| Crystal | Symmetry | Theory | Result |
|---|---|---|---|
| WSe3 | P6/mmm | GGA-PBEsol | c33 163.0 GPa; c44 13.44 GPa; νH 0.283; polycrystalline longitudinal sound velocity 4.335 km s⁻¹; transverse sound velocity vt of the polycrystalline aggregate 2.385 km s⁻¹; Debye temperature ΘD from the average sound velocity 249.8 K |
| ordered In0.5Al0.5N | R3m | GGA-PBE | c33 329.4 GPa; c44 61.45 GPa; νH 0.287; empirically predicted hardness HV 11.26 GPa; polycrystalline longitudinal sound velocity 6.851 km s⁻¹; transverse sound velocity vt of the polycrystalline aggregate 3.742 km s⁻¹ |
| Mg2AsBr | R3m | GGA-PBE | c33 18.21 GPa; c44 6.61 GPa |
| Pb2CGe | P-4m2 | GGA-PBE | c33 59.16 GPa; c44 25.79 GPa |